{"compound": "substrate-free TiO2 film (tetragonal rutile, P42/mnm) with (110) orientation and 6 layers of cations", "system": "2×1 cell, bare, doped with 2 Al for Ti and 1 O vacancy per 38 Å² cell, dopants in the outermost cation layer", "method": "PBEsol on r²SCAN+rVV10 geometries", "remark": "the same calculation in r2SCAN+rVV10 missed its lab check", "segregation energy from the film's middle (negative if favorable) [eV per Al]": -0.035}